crystal; symmetry; system; functional; EA [eV]
KCuO2; Cmcm; (100) surface, 4.5 Å film; GAM; 2.32
Sr2SbBr; -; (001) film, film thickness ~10 Å, {100}-oriented with respect to the parent cubic axes; hybrid DFT (HSE06); 2.50